First-principles data

gaseous RuF3(OH), name: trifluoro(hydroxo)ruthenium
functional: CCSD(T)//ωB97X-D3(BJ)
remark: not checked against measurements
negative-ion vertical detachment energy: 4.19 eV